Simulation summary

At the ωB97M-V/SMD//B3LYP-D4 level, the second transition state in the aqueous cleavage of the Si-N bond of Si(NH2)3-NH2 (a cluster model of silicon nitride) by acid hydrolysis with H3O⁺ (3 further explicit waters, etchant at 1 mol/L, associative path; at this point: 3 H transfers) shows a Wiberg index of the scissile Si–N bond to the leaving group of 0.39, a net atomic charge of the silicon centre from intrinsic atomic orbitals of 1.72 e and a q_IAO(leaving N) of -0.77 e.
At the ωB97M-V/SMD//B3LYP-D4 level, the second transition state in the aqueous cleavage of the Si-N bond of Si(NH2)2(OH)-NHSiH3 (a cluster model of silicon nitride) by HF with acetic acid (3 further explicit waters, etchant at 1 mol/L, its parts already together, associative path; at this point: H transfer) shows a Wiberg index of the scissile Si–N bond to the leaving group of 0.79, a net atomic charge of the silicon centre from intrinsic atomic orbitals of 1.82 e and a q_IAO(leaving N) of -1.18 e.
At the ωB97M-V/SMD//B3LYP-D4 level, the intermediate in the aqueous cleavage of the Si-N bond of Si(NHSiH3)3-NH2 (a cluster model of silicon nitride) by water (helped by H2PO4⁻) (3 further explicit waters, etchant at 1 mol/L, associative path; at this point: adduct) shows a Wiberg index of the scissile Si–N bond to the leaving group of 0.36, a net atomic charge of the silicon centre from intrinsic atomic orbitals of 1.71 e, a q_IAO(leaving N) of -0.77 e and a new-bond Si–O Wiberg index of 0.66.
At the ωB97M-V/SMD//B3LYP-D4 level, the first intermediate in the aqueous cleavage of the Si-N bond of Si(OSiH3)(NH2)2-NHSiH3 (a cluster model of silicon oxynitride) by HF with H3O⁺ (3 further explicit waters, etchant at 1 mol/L, its parts already together, associative path; at this point: adduct) shows a Wiberg index of the scissile Si–N bond to the leaving group of 0.79, a net atomic charge of the silicon centre from intrinsic atomic orbitals of 1.79 e, a q_IAO(leaving N) of -1.17 e and a new-bond Si–F Wiberg index of 0.46.
At the ωB97M-V/SMD//B3LYP-D4 level, the intermediate in the aqueous cleavage of the Si-N bond of Si(CH2SiH3)(OH)2-NHSiH3 (a cluster model of SiCN) by HF (3 further explicit waters, etchant at 1 mol/L, associative path; at this point: adduct) shows a Wiberg index of the scissile Si–N bond to the leaving group of 0.36, a net atomic charge of the silicon centre from intrinsic atomic orbitals of 1.81 e, a q_IAO(leaving N) of -0.94 e and a new-bond Si–F Wiberg index of 0.51.
At the ωB97M-V/SMD//B3LYP-D4 level, the second transition state in the aqueous cleavage of the Si-N bond of Si(NH2)3-NHSi(NH2)3 (a cluster model of silicon nitride) by water (3 further explicit waters, in pure water, associative path; at this point: 2 H transfers) shows a Wiberg index of the scissile Si–N bond to the leaving group of 0.52, a net atomic charge of the silicon centre from intrinsic atomic orbitals of 1.70 e and a q_IAO(leaving N) of -1.04 e.
According to ωB97M-V/SMD//B3LYP-D4, the third transition state in the aqueous cleavage of the Si-N bond of Si(NH2)(OH)2-N(SiH3)2 (a cluster model of silicon nitride) by HF with H3O⁺ (3 further explicit waters, etchant at 1 mol/L, its parts already together, associative path; at this point: Si-N breaks) has a Wiberg index of the scissile Si–N bond to the leaving group of 0.21, a net atomic charge of the silicon centre from intrinsic atomic orbitals of 1.93 e and a q_IAO(leaving N) of -1.13 e.
According to ωB97M-V/SMD//B3LYP-D4, Si(NHSiH3)(NH2)2-NHSiH3 dissolved in water (before the bond indicated by the dash is attacked) has a Wiberg index of the scissile Si–N bond to the leaving group of 0.76, a net atomic charge of the silicon centre from intrinsic atomic orbitals of 1.74 e, a q_IAO(leaving N) of -1.20 e, a highest occupied orbital eigenvalue ε_H of -9.360 eV and an E_LUMO (possibly a diffuse state) of 0.837 eV.
According to ωB97M-V/SMD//B3LYP-D4, the third transition state in the aqueous cleavage of the Si-N bond of Si(NH2)2-NH in the ring Si(NH2)2NH(SiH2NH)2 (a cluster model of silicon nitride) by H3PO4 (3 further explicit waters, etchant at 1 mol/L, associative path; at this point: Si-N breaks) has a Wiberg index of the scissile Si–N bond to the leaving group of 0.17, a net atomic charge of the silicon centre from intrinsic atomic orbitals of 1.78 e and a q_IAO(leaving N) of -0.98 e.
At the ωB97M-V/SMD//B3LYP-D4 level, the second transition state in the aqueous cleavage of the Si-N bond of Si(OH)F2-NHSiH3 (a cluster model of silicon nitride) by HF with H3O⁺ (3 further explicit waters, etchant at 1 mol/L, its parts already together, associative path; at this point: 2 H transfers) shows a Wiberg index of the scissile Si–N bond to the leaving group of 0.64, a net atomic charge of the silicon centre from intrinsic atomic orbitals of 2.01 e and a q_IAO(leaving N) of -1.09 e.
According to ωB97M-V/SMD//B3LYP-D4, the third transition state in the aqueous cleavage of the Si-N bond of Si(OH)3-N(SiH3)2 (a cluster model of silicon nitride) by HF2⁻ with NH4⁺ (3 further explicit waters, etchant at 1 mol/L, its parts already together, associative path; at this point: Si-N breaks) has a Wiberg index of the scissile Si–N bond to the leaving group of 0.24, a net atomic charge of the silicon centre from intrinsic atomic orbitals of 1.91 e and a q_IAO(leaving N) of -1.13 e.
At the ωB97M-V/SMD//B3LYP-D4 level, the second intermediate in the aqueous cleavage of the Si-N bond of Si(OH)2-NH in the ring Si(OH)2NH(SiH2NH)2 (a cluster model of silicon nitride) by water (helped by H3PO4) (3 further explicit waters, etchant at 1 mol/L, associative path; at this point: adduct) shows a Wiberg index of the scissile Si–N bond to the leaving group of 0.74, a net atomic charge of the silicon centre from intrinsic atomic orbitals of 1.80 e and a q_IAO(leaving N) of -1.20 e.
At the ωB97M-V/SMD//B3LYP-D4 level, the second transition state in the aqueous cleavage of the Si-N bond of Si(OH)3-NH2 (a cluster model of silicon nitride) by OH⁻ with N(CH3)4⁺ (3 further explicit waters, etchant at 1 mol/L, its parts already together, associative path; at this point: H transfer) shows a Wiberg index of the scissile Si–N bond to the leaving group of 0.55, a net atomic charge of the silicon centre from intrinsic atomic orbitals of 1.83 e and a q_IAO(leaving N) of -0.91 e.
At the ωB97M-V/SMD//B3LYP-D4 level, the second transition state in the aqueous cleavage of the Si-N bond of Si(NHSiH3)2(OH)-NHSiH3 (a cluster model of silicon nitride) by HF with HCl (3 further explicit waters, etchant at 1 mol/L, its parts already together, associative path; at this point: H transfer) shows a Wiberg index of the scissile Si–N bond to the leaving group of 0.63, a net atomic charge of the silicon centre from intrinsic atomic orbitals of 1.80 e and a q_IAO(leaving N) of -1.08 e.
At the ωB97M-V/SMD//B3LYP-D4 level, the fourth transition state in the aqueous cleavage of the Si-N bond of Si(NH2)2F-NHSiH3 (a cluster model of silicon nitride) by water (helped by HF) (3 further explicit waters, etchant at 1 mol/L, associative path; at this point: Si-O forms) shows a Wiberg index of the scissile Si–N bond to the leaving group of 0.74, a net atomic charge of the silicon centre from intrinsic atomic orbitals of 1.86 e, a q_IAO(leaving N) of -1.21 e and a Wiberg bond order (WBO) of the forming silicon–oxygen bond of 0.04.
According to ωB97M-V/SMD//B3LYP-D4, the second intermediate in the aqueous cleavage of the Si-N bond of Si(OH)2-NH in the ring Si(OH)2NH(SiH2NH) (a cluster model of silicon nitride) by acid hydrolysis with H3O⁺ (3 further explicit waters, etchant at 1 mol/L, associative path; at this point: adduct) has a Wiberg index of the scissile Si–N bond to the leaving group of 0.38, a net atomic charge of the silicon centre from intrinsic atomic orbitals of 1.82 e and a q_IAO(leaving N) of -0.96 e.